Calculated properties

a-In–Ga–Zn–O with cation ratio In:Ga:Zn = 2:1:3, O atom (bonded to 1 In and 3 Zn at 1.94 to 2.16 Å), defect-free quenched configuration #3 by LAK on r²SCAN geometries (remark: such values missed their lab check; a learned potential made the glass; the sign means little, as η is near 1) -> NQCC C_Q for ¹⁷O 1.73 MHz
indium gallium oxide (amorphous, 2 In per 1 Ga), O atom (bonded to 2 In and 1 Ga at 1.84 to 2.15 Å), defect-free quenched configuration #6 by LAK on r²SCAN geometries (remark: such values missed their lab check; a learned potential made the glass) -> NQCC C_Q for ¹⁷O 4.67 MHz
gallium zinc oxide (amorphous, 5 Ga per 1 Zn), O atom (bonded to 2 Ga and 1 Zn at 1.83 to 2.05 Å) (the higher in coupling of 2 such), defect-free quenched configuration #4 by LAK on r²SCAN geometries (remark: such values missed their lab check; a learned potential made the glass) -> NQCC C_Q for ¹⁷O 4.88 MHz
amorphous Ga-Zn oxide (Ga:Zn = 2:1), O atom (bonded to 3 Ga at 1.80 to 2.04 Å), defect-free, quenched sample 6 by r²SCAN with semicore states (remark: such values missed their lab check; a learned potential made the glass) -> NQCC C_Q for ¹⁷O 5.90 MHz
a-In–Ga–Zn–O with cation ratio In:Ga:Zn = 1:2:1, O atom (bonded to 2 Ga and 2 Zn; 2.77 Å from the defect) at an O vacancy (charge 0; the missing O was bonded to 2 Ga and 1 Zn; nearest metals Ga at 1.6 Å, Ga at 1.9 Å, Zn at 2.6 Å, Ga at 3.0 Å and Ga at 3.1 Å) by LAK on r²SCAN geometries (remark: such values missed their lab check; a learned potential made the glass) -> NQCC C_Q for ¹⁷O 1.67 MHz
indium zinc oxide (amorphous, 1 In per 2 Zn), O atom (bonded to 2 In and 1 Zn; 2.74 Å from the defect) at interstitial H (charge +1; as a hydroxyl; nearest metals In at 2.5 Å, In at 2.5 Å, In at 2.6 Å, In at 2.7 Å and In at 3.5 Å) by DFT-r2SCAN (remark: such values missed their lab check; a learned potential made the glass; includes a lasting rearrangement of the glass; the sign means little, as η is near 1) -> NQCC C_Q for ¹⁷O -3.79 MHz, EFG asymmetry parameter η 0.96
a-In–Ga–Zn–O with cation ratio In:Ga:Zn = 2:3:1, O atom (bonded to 1 In, 2 Ga and 1 Zn; 2.41 Å from the defect) at an O vacancy holding two H (charge 0; as two H on metals; the missing O was bonded to 1 In and 2 Ga; nearest metals Ga at 1.8 Å, In at 2.2 Å, Ga at 2.4 Å, Ga at 3.4 Å and Ga at 3.8 Å) by HSE06 on r²SCAN geometries (remark: such values missed their lab check; a learned potential made the glass) -> NQCC C_Q for ¹⁷O -1.93 MHz
amorphous In-Ga-Zn oxide (In:Ga:Zn = 1:4:1), O atom (bonded to 2 Ga and 1 Zn; 3.06 Å from the defect) at an O vacancy (charge +2; the missing O was bonded to 3 Ga; nearest metals Ga at 2.3 Å, Ga at 2.3 Å, Ga at 2.9 Å, Zn at 3.0 Å and Ga at 3.0 Å) by HSE06 on r²SCAN geometries (remark: such values missed their lab check; a learned potential made the glass; includes a lasting rearrangement of the glass; the sign means little, as η is near 1) -> NQCC C_Q for ¹⁷O -5.04 MHz
a-In–Ga–Zn–O with cation ratio In:Ga:Zn = 2:1:2, O atom (bonded to 2 In and 1 Ga; 3.90 Å from the defect) at interstitial H (charge -1; as a hydroxyl; nearest metals Zn at 2.4 Å, In at 2.5 Å, Zn at 2.7 Å, In at 2.9 Å and In at 3.0 Å) by HSE06 on r²SCAN geometries (remark: such values missed their lab check; a learned potential made the glass; it may ionize in a larger cell; metals trap two of the electrons, and in HSE06 such forms are almost never as stable as charge +1) -> NQCC C_Q for ¹⁷O 5.52 MHz
a-In–Ga–Zn–O with cation ratio In:Ga:Zn = 3:1:2, O atom (bonded to 3 In and 1 Zn; 2.82 Å from the defect) at an O vacancy holding one H (charge +1; as H on metal; the missing O was bonded to 3 In and 1 Ga; nearest metals Ga at 1.9 Å, In at 2.2 Å, In at 2.3 Å, In at 2.7 Å and Zn at 3.0 Å) by LAK on r²SCAN geometries (remark: such values missed their lab check; a learned potential made the glass) -> NQCC C_Q for ¹⁷O -2.26 MHz
a-In–Ga–Zn–O with cation ratio In:Ga:Zn = 1:1:2, O atom (bonded to 1 Ga and 2 Zn; 2.87 Å from the defect) at an O vacancy holding one H (charge -1; as H on metal; the missing O was bonded to 1 Ga and 2 Zn; nearest metals Zn at 1.6 Å, Ga at 1.7 Å, Zn at 2.1 Å, Zn at 3.2 Å and Ga at 3.3 Å) by HSE06 on r²SCAN geometries (remark: such values missed their lab check; a learned potential made the glass; it may ionize in a larger cell; metals trap two of the electrons, and in HSE06 such forms are almost never as stable as charge +1) -> NQCC C_Q for ¹⁷O 4.04 MHz
indium gallium oxide (amorphous, 1 In per 5 Ga), O atom (bonded to 3 Ga; 2.97 Å from the defect) at interstitial H (charge -1; as a hydroxyl; nearest metals Ga at 2.2 Å, In at 2.6 Å, Ga at 2.8 Å, Ga at 2.8 Å and Ga at 3.1 Å) by DFT-r2SCAN (remark: such values missed their lab check; a learned potential made the glass; metals trap two of the electrons, and in HSE06 such forms are almost never as stable as charge +1; includes a lasting rearrangement of the glass) -> NQCC C_Q for ¹⁷O 5.74 MHz, EFG asymmetry parameter η 0.50
indium gallium oxide (amorphous, 3 In per 1 Ga), O atom (bonded to 3 In; 2.70 Å from the defect) at an O vacancy holding one H (charge -1; as H on metal; the missing O was bonded to 4 In; nearest metals In at 1.7 Å, In at 2.3 Å, In at 2.4 Å, In at 2.7 Å and In at 3.2 Å) by LAK on r²SCAN geometries (remark: such values missed their lab check; a learned potential made the glass; it may ionize in a larger cell; metals trap two of the electrons, and in HSE06 such forms are almost never as stable as charge +1) -> NQCC C_Q for ¹⁷O 4.19 MHz
a-In–Ga–Zn–O with cation ratio In:Ga:Zn = 3:2:1, O atom (bonded to 3 In and 1 Ga; 3.75 Å from the defect) at interstitial H (charge -1; as H on metal; nearest metals In at 1.8 Å, In at 2.2 Å, Zn at 2.8 Å, In at 3.2 Å and Ga at 3.4 Å) by HSE06 on r²SCAN geometries (remark: such values missed their lab check; a learned potential made the glass; usually not the lowest form at this charge) -> NQCC C_Q for ¹⁷O 3.36 MHz
gallium zinc oxide (amorphous, 1 Ga per 5 Zn), O atom (bonded to 1 Ga and 3 Zn; 2.91 Å from the defect) (the higher in coupling of 2 such) at interstitial H (charge -1; as a hydroxyl; nearest metals Ga at 2.2 Å, Ga at 2.5 Å, Zn at 2.6 Å, Zn at 2.6 Å and Zn at 2.9 Å) by HSE06 on r²SCAN geometries (remark: such values missed their lab check; a learned potential made the glass; it may ionize in a larger cell; metals trap two of the electrons, and in HSE06 such forms are almost never as stable as charge +1) -> NQCC C_Q for ¹⁷O 3.01 MHz
amorphous Ga2O3, O atom (bonded to 3 Ga; 3.68 Å from the defect) (the higher in coupling of 2 such) at an O vacancy (charge 0; the missing O was bonded to 4 Ga; nearest metals Ga at 2.0 Å, Ga at 2.1 Å, Ga at 2.3 Å, Ga at 2.3 Å and Ga at 3.1 Å) by DFT-r2SCAN (remark: such values missed their lab check; a learned potential made the glass) -> NQCC C_Q for ¹⁷O 5.42 MHz, EFG asymmetry parameter η 0.51
a-In–Ga–Zn–O with cation ratio In:Ga:Zn = 2:1:1, O atom (bonded to 2 In, 1 Ga and 1 Zn; 3.87 Å from the defect) at an O vacancy with one H 2.1 Å away (charge -1; as H on metal; the missing O was bonded to 2 In and 1 Ga; the metals nearest to the vacant site are Ga at 1.5 Å, In at 1.7 Å, In at 2.3 Å, Ga at 3.8 Å and In at 3.9 Å) by DFT-r2SCAN (remark: such values missed their lab check; a learned potential made the glass; metals trap two of the electrons, and in HSE06 such forms are almost never as stable as charge +1) -> NQCC C_Q for ¹⁷O 2.19 MHz, EFG asymmetry parameter η 0.24
a-In–Ga–Zn–O with cation ratio In:Ga:Zn = 5:1:6, O atom (bonded to 2 Ga and 1 Zn; to 2 In and 2 Ga without the defect; 1.59 Å from the defect) at interstitial H (charge -1; as a hydroxyl; nearest metals In at 2.6 Å, In at 2.6 Å, In at 2.6 Å, Ga at 2.7 Å and Zn at 2.9 Å) by HSE06 on r²SCAN geometries (remark: such values missed their lab check; a learned potential made the glass; it may ionize in a larger cell; metals trap two of the electrons, and in HSE06 such forms are almost never as stable as charge +1; includes a lasting rearrangement of the glass) -> NQCC C_Q for ¹⁷O -3.44 MHz
indium gallium oxide (amorphous, 1 In per 2 Ga), O atom (bonded to 1 In and 2 Ga at 1.85 to 2.13 Å) (the 2nd highest in coupling of 3 such), defect-free quenched configuration #8 by LAK on r²SCAN geometries (remark: such values missed their lab check; a learned potential made the glass) -> NQCC C_Q for ¹⁷O 5.56 MHz
In2O3 (amorphous), O atom (bonded to 3 In; 3.59 Å from the defect) at an O vacancy holding one H (charge +1; as H on metal; the missing O was bonded to 4 In; nearest metals In at 2.2 Å, In at 2.3 Å, In at 2.3 Å, In at 2.6 Å and In at 3.9 Å) by HSE06 on r²SCAN geometries (remark: such values missed their lab check; a learned potential made the glass) -> NQCC C_Q for ¹⁷O 4.18 MHz
indium zinc oxide (amorphous, 2 In per 1 Zn), O atom (bonded to 4 Zn; 3.02 Å from the defect) at two interstitial H from a split H2 (charge 0; as one H on metal and a hydroxyl; the metals nearest to either H are Zn at 1.6 Å, Zn at 1.7 Å, In at 2.6 Å, Zn at 2.6 Å and In at 2.6 Å) by DFT-r2SCAN (remark: such values missed their lab check; a learned potential made the glass) -> NQCC C_Q for ¹⁷O 1.07 MHz, EFG asymmetry parameter η 0.16
gallium zinc oxide (amorphous, 1 Ga per 1 Zn), O atom (bonded to 1 Ga and 2 Zn; 3.22 Å from the defect) at an O vacancy (charge 0; the missing O was bonded to 2 Ga and 1 Zn; nearest metals Ga at 1.2 Å, Ga at 1.7 Å, Zn at 2.7 Å, Ga at 3.1 Å and Zn at 3.3 Å) by HSE06 on r²SCAN geometries (remark: such values missed their lab check; a learned potential made the glass) -> NQCC C_Q for ¹⁷O 4.82 MHz
a-In–Ga–Zn–O with cation ratio In:Ga:Zn = 10:1:1, O atom (bonded to 4 In; 3.88 Å from the defect) at an O vacancy (charge +2; the missing O was bonded to 3 In and 1 Ga; nearest metals Ga at 2.2 Å, In at 2.3 Å, In at 2.8 Å and Ga at 3.9 Å) by HSE06 on r²SCAN geometries (remark: such values missed their lab check; a learned potential made the glass; includes a lasting rearrangement of the glass) -> NQCC C_Q for ¹⁷O 3.24 MHz
gallium zinc oxide (amorphous, 1 Ga per 2 Zn), O atom (bonded to 2 Ga and 1 Zn; 2.81 Å from the defect) at an O vacancy (charge +2; the missing O was bonded to 1 Ga and 3 Zn; nearest metals Zn at 2.5 Å, Zn at 2.7 Å, Zn at 2.8 Å, Zn at 2.9 Å and Ga at 3.0 Å) by LAK on r²SCAN geometries (remark: such values missed their lab check; a learned potential made the glass; includes a lasting rearrangement of the glass; the sign means little, as η is near 1) -> NQCC C_Q for ¹⁷O -4.30 MHz